Simulation summary

Sn at the Σ9 (114)[1-10] symmetric tilt grain boundary in bcc Mo, substituting for Mo 2.1 Å from the boundary plane, one solute atom per 0.84 nm²; r²SCAN (remark: this method missed its lab check); ΔE_seg (bulk Mo substitutional reference, negative = exothermic segregation): -0.46 eV